Simulation summary

crystal, case, functional, remark, result
the reaction MoO2Br2* + Si* → MoO2Br* + SiBr* on Mo(110), -, harmonic transition-state theory on r2SCAN+rVV10//rev-vdW-DF2, "the same calculation in rev-vdW-DF2 missed its lab check on barriers; a lower path, on which other bonds change too, may exist", "log₁₀(k1/s⁻¹), forward step, per site with θ = 1 for each adsorbed reactant, T = 200 °C -1.0; log₁₀(k1/s⁻¹), forward step, per site with θ = 1 for each adsorbed reactant, T = 300 °C 1.4; log₁₀(k1/s⁻¹), forward step, per site with θ = 1 for each adsorbed reactant, T = 400 °C 3.0; 300 °C reverse rate constant per site at unit coverages, log10(k/s⁻¹) 8.4"
amorphous HfO2 with 6.7 OH/nm², "reaction MoCl5 → MoCl4* + Cl* at a full inhibitor layer of aniline (bound by aniline + OH* → C6H6N* + H2O; 4.2 per nm²), 1.19 nm² supercell", r2SCAN+rVV10, "not checked against measurements; a surface atom is drawn up, over an unknown barrier; one patch of a glass that a learned potential made", energy of the adsorbed products relative to the separated reactants -0.18 eV